Task: estimate the r2SCAN+rVV10 result for Sc3BiTe2 in R-3m, rhombohedral.
Answer: net moment 0.00 μB/atom

Task: estimate the HSE06+D3 result for GaDy3S6 in Cmc21, orthorhombic.
Answer: energy of formation -2.04 eV/atom

Task: estimate the Boltzmann equation in PET-OMat, on a structure that the potential relaxed and DFT didn't result for BeFe2O4 in Pnma (temperature: 300) (remark: without scattering by spins).
Answer: lattice thermal conductivity along b at 300 K by the Boltzmann equation in a learned potential 10.84 W/(m K) and lattice thermal conductivity along c at 300 K by the Boltzmann equation in a learned potential 12.87 W/(m K)

Task: estimate the r2SCAN result for the (0 1 0) face of InNi2Gd2 in Cmmm, orthorhombic.
Answer: work function 3.74 eV

Q: What does r2SCAN give for ThCu2In in Fm-3m?
A: The phonon-limited resistivity at 300 K along the best direction in r2SCAN is 23.78 μΩ cm.

Q: What does HSE06 give for Cu2CdIn2S5 in Cm?
A: The energy of formation is -0.65 eV/atom.

Q: What does full matrix elements in PBEsol, on HSE06's bands give for GaCdAsS in R3m, rhombohedral?
A: The electron mobility from full matrix elements is 3300 cm²/(V s).

Task: estimate the HSE06 result for GaSiO3 in P-31m, trigonal (temperature: 600).
Answer: lattice thermal conductivity along c at 600 K by the Boltzmann equation in HSE06 12.48 W/(m K)